Simulation summary

- HfSnSe2S2, sheet, +1.6% uniaxial strain in its plane, at right angles to a shortest lattice vector: RPBE (remark: doubtful) work function φ 6.1 eV